When Cs2TaOBrCl4 in I4mm is calculated with OFR2, the volume is 29.7 A^3/atom.

When B4AlPSb4 in R3m is calculated with PET-MAD-S 1.6 (machine-learned potential), the c44 is 46.74 GPa, the Poisson's ratio (Voigt–Reuss–Hill average) is 0.251, the Vickers hardness HV from an empirical formula is 8.230 GPa, the polycrystalline longitudinal elastic wave velocity vl is 5.572 km s⁻¹, the shear sound speed (polycrystalline) is 3.214 km s⁻¹ and the Debye temperature from elastic constants is 401.6 K.

When HfZrNi4B4 in Cmmm (under +1.2% shear between [001] and [010]) is calculated with GGA-PBEsol, the density of electronic states g(E) within roughly 0.2 eV on either side of the Fermi level is 0.538 states/eV per atom, the E_strained − E_unstrained is 0.782 meV/atom and the shearing stress (τ) is 2.105 GPa.

We ran r2SCAN+D3(BJ) on Hf2TaSe4Te2 in P3m1 (uniaxially strained by +0.5% along [1-100]) and found that its volume is 25.9 A^3/atom.